Within r2SCAN, the (10-10) surface of MoC [P-6m2] (WC-type structure, 17.7 Å slab, with a stepped cut in a cell of 5.64 × 5.82 Å, on one of the slab's two faces, for the C atom 1.43 Å below the outermost atom) is found to have a Bader charge of -1.37 e and a shortest C-Mo interatomic distance of 2.173 Å.
The (111) surface of CdS [F-43m] (20.4 Å slab, with a stepped cut in a cell of 8.31 × 8.31 Å at 60°, on one of the slab's two faces, for the outermost Cd atom) was studied in r2SCAN (remark: may depend on the slab's thickness), where its Bader partial charge QB (min. of 2 distinct values) equals 0.86 e, its QTAIM charge (higher of the 2 different values it takes) equals 0.92 e, its shortest Cd-S interatomic distance, lower of 2 distinct values equals 2.444 Å and its d_min(Cd–S), higher of 2 distinct values equals 2.508 Å.
A (10-10) slab of BN [P6_3/mmc, hexagonal] (layered hexagonal structure, 17.3 Å slab, cut between atomic planes 1.44 Å apart, with B and N outermost on both sides, reconstructed in a cell of 2.50 × 13.05 Å, for the outermost N atom) was studied in r²SCAN+rVV10 (remark: the clean faces are a reconstruction, which may need heat to form; may depend on the slab's thickness; the slab may have begun to change phase, so it may depend on the thickness), where its Bader charge equals -2.26 e and its shortest N-B interatomic distance equals 1.453 Å.
The (111) surface of SrTiO3 [Pm-3m] (cubic perovskite structure, 15.8 Å slab, with a stepped cut in a cell of 5.52 × 9.57 Å, for the Ti atom 1.47 Å below the outermost atom) was studied in r2SCAN (remark: in r2SCAN the structure is unstable, or nearly so, even before it's strained; may depend on the slab's thickness), where its Bader charge equals 2.17 e and its shortest Ti-O interatomic distance equals 1.765 Å.